Simulation summary

- Ta2Os2Ga in R-3m, No. 166: r2SCAN meta-GGA E_f -0.3 eV/atom